DFT results

DD-PBE0 on HSE06 geometries gives Sr on Hf's site next to Ta on Hf's site in monoclinic HfO2 [P21/c] (charge 0, spin 1/2, about C1 symmetry, nucleus: Hf with 7 O at 2.03 to 2.27 Å, 3.89 Å from the atom with the most spin) (remark: the isotropic part lacks core polarization) an A_iso(¹⁷⁷Hf) of 6.44 MHz and an axial part (A∥ − A_iso)/2 of the ¹⁷⁷Hf hyperfine tensor of 3.10 MHz.